Simulation summary

Task: estimate the PBEsol ΔSCF on r²SCAN+rVV10 geometries result for an O atom (in CO2; bonded to C, and to Hf of the surface; one of 2 alike) of reacted CO2 (turned into CHO3 (with OH from the slab, on Hf)) on (-111)-oriented monoclinic HfO$_2$ after surface hydroxylation (2.3 × 10¹⁴ terminal and 2.3 × 10¹⁴ bridging OH groups/cm²) (adsorbate coverage of 0.76 per nm²) (remark: its lab check passed, but had no case like this; other products may be lower).
Answer: oxygen 1s ionisation energy referred to the adsorbate-free surface's vacuum level after calibration against a single measured line 537.35 eV and O 1s relative binding energy (substrate line set to zero) 2.01 eV

Q: What does r²SCAN ΔSCF on r²SCAN+rVV10 geometries give for a surface O atom (bonded to H and 2 Al, and to Hf of the adsorbate; donating 2 H bonds to O; level with the adsorbate-free surface's top heavy atom; one of 3 alike) beside intact adsorbed HfBr4 on hydroxylated α-Al$_2$O$_3$ (0001) facet with bridge-bonded OH at a surface concentration of 15.3/nm² (adsorbate coverage of 0.73 per nm²) (remark: its lab check passed, but had no case like this)?
A: The oxygen 1s ionisation energy referred to the adsorbate-free surface's vacuum level after calibration against a single measured line is 536.15 eV, the O 1s relative binding energy (substrate line set to zero) is 1.91 eV, the initial-state term of ΔE$_B$(O 1s) relative to the substrate line is 1.62 eV and the ΔBE_final(O 1s) vs. substrate peak is 0.29 eV.

Task: estimate the PBEsol ΔSCF on r²SCAN+rVV10 geometries result for an O atom (in OH; bonded to H, and to 3 Ru of the surface) of reacted MeSO3H (split into CH3O2S (on Ru) and OH (on Ru)) on Ru(0001) (clean surface) (adsorbate coverage of 0.99 per nm²) (remark: its lab check passed, but had no case like this; other products may be lower).
Answer: Fermi-referenced O 1s XPS binding energy calibrated to a single measured peak 531.57 eV

Q: What does r²SCAN ΔSCF on r²SCAN+rVV10 geometries give for an O atom (in C5MoO5; bonded to C; 3.6 Å above the adsorbate-free surface's top heavy atom; one of 2 alike) of reacted Mo(CO)6 (split into C5MoO5 (on Mo and O) and CO (on Mo)) on Mo(110)-(2×1)-O (θ = 1/2, 3-fold hollow sites) (adsorbate coverage of 0.89 per nm²) (remark: its lab check passed, but had no case like this; other products may be lower)?
A: The Fermi-referenced O 1s XPS binding energy calibrated to a single measured peak is 532.72 eV.

Q: What does r²SCAN ΔSCF give for an added O atom (bonded to 2 Ti at 1.99 to 2.00 Å and 2 Zr at 2.20 to 2.67 Å; 1.9 Å into the amorphous ZrO2 from the electrode's outer plane) at interstitial O (1.9 Å into the amorphous ZrO2 from the electrode's outer plane) in a stack of amorphous ZrO2 between TiN(001) electrodes with 5.2 more O per nm² (remark: atoms' shifts narrowly missed their lab check; one small model of the interface; includes a wider rearrangement of the stack; the oxide's binding energies are probably too high)?
A: The XPS binding energy of O 1s with respect to the Fermi level, calibrated to a single experimental line is 529.64 eV.

Q: What does PBEsol ΔSCF on r²SCAN+rVV10 geometries give for a surface O atom (bonded to Si, and to Ga of the adsorbate; 0.5 Å below the adsorbate-free surface's top heavy atom) beside reacted GaMe3 (split into C2H6Ga (on O) and CH3 (on Si)) on amorphous SiO$_2$ with a surface Si-CH$_3$ density of 4.1 nm⁻² (adsorbate coverage of 0.69 per nm²) (remark: its lab check passed, but had no case like this; one small patch, and a learned potential made the glass; other products may be lower)?
A: The oxygen 1s ionisation energy referred to the adsorbate-free surface's vacuum level after calibration against a single measured line is 536.04 eV and the O 1s relative binding energy (substrate line set to zero) is -1.27 eV.

Task: estimate the RPBE ΔSCF on r²SCAN+rVV10 geometries result for an O atom (bonded to H and Si, and to Si of the surface) of intact adsorbed SiMe3(OH) on bare CoSi2(111), ending in a Si-Co-Si trilayer (coverage 0.91 per nm²) (remark: its lab check passed, but had no case like this).
Answer: Fermi-referenced O 1s XPS binding energy calibrated to a single measured peak 533.20 eV

Q: What does PBEsol ΔSCF on r²SCAN+rVV10 geometries give for a surface O atom (bonded to 3 Ti, and to Al of the adsorbate; 0.1 Å above the adsorbate-free surface's top heavy atom) beside intact adsorbed AlCl3 on TiN(111), with a full layer of O in the places of the next N, and H on one O in three (coverage 1.08 per nm²) (remark: its lab check passed, but had no case like this; an idealized termination)?
A: The Fermi-referenced O 1s XPS binding energy calibrated to a single measured peak is 531.35 eV.